Computed values

HSE06-D3(BJ)//r2SCAN+rVV10 predicts that the reaction Ru(tmm)(CO)3 → RuC7H6O3* (in which the surface's O-H bond parts; Ru(tmm)(CO)3 = tricarbonyl(trimethylenemethane)ruthenium) on hydroxylated monoclinic HfO₂(1̄11) surface with 2.3 terminal and 2.3 bridging OH groups per nm² (1.31 nm² of surface per supercell) (remark: r2SCAN+rVV10 missed its lab check on barriers) has a barrier height measured from the adsorbed state of 0.76 eV and a TS energy relative to separated reactants of -0.17 eV.